Computed values

1. Na2TlTaSe4 (space group I-42m): DFT (PBEsol) low-frequency dielectric constant 18.4
2. SrCu₂O₂ (space group I4₁/amd), uniaxial [110] strain of -0.8%: r2SCAN+D4 low-frequency dielectric constant 13.1
3. Cu₄ZrS₄ (space group I-42m), +0.8% (110) biaxial strain: DFT (PBEsol) low-frequency dielectric constant 10.4
4. CaMgSe₂ (space group P4/mmm): DFT (PBEsol) low-frequency dielectric constant 23.5